When Ba3Ca2Au4Zn2 (space group P-3m1, no. 164) is calculated with DFT-r2SCAN, the ε2^inter(0.5 eV) is 56, the ε2^inter(0.75 eV) is 45, the ε2^inter(1 eV) is 37, the ε2^inter(1.25 eV) is 31, the ε2^inter(1.5 eV) is 23 and the ε2^inter(2 eV) is 11.
When LaRhAgSn2 (space group P4/nmm, no. 129) is calculated with DFT-r2SCAN, the ε2^inter(0.5 eV) is 50, the ε2^inter(0.75 eV) is 37, the ε2^inter(1 eV) is 25, the ε2^inter(1.25 eV) is 20, the ε2^inter(1.5 eV) is 14 and the ε2^inter(2 eV) is 12.
We ran DFT-r2SCAN on MgZr6Sb2 (space group P-62m, no. 189) and found that its ε2^inter(3 eV) is 11 and its ε2^inter(5 eV) is 8.2.
When Zr2Zn (space group I4/mmm, no. 139) is calculated with DFT-r2SCAN, the ε2^inter(0.5 eV) is 21, the ε2^inter(0.75 eV) is 35, the ε2^inter(1 eV) is 30, the ε2^inter(1.25 eV) is 28, the ε2^inter(1.5 eV) is 27 and the ε2^inter(2 eV) is 22.
When Pd2InSi (space group Pmmn, no. 59) is calculated with DFT-r2SCAN, the ε2^inter(3 eV) is 12 and the ε2^inter(5 eV) is 6.8.
We ran r²SCAN+rVV10 on NaSrAg2Te4 (space group I4mm, no. 107) and found that its ε2^inter(3 eV) is 3.6 and its ε2^inter(5 eV) is 9.3.
We ran DFT-r2SCAN on LaPdPt2Ga2 (space group Cmmm, no. 65) and found that its ε2^inter(3 eV) is 7.9 and its ε2^inter(5 eV) is 10.
When Ta4Nb2Mo (space group P-1, no. 2) is calculated with DFT-r2SCAN, the ε2^inter(3 eV) is 18 and the ε2^inter(5 eV) is 18.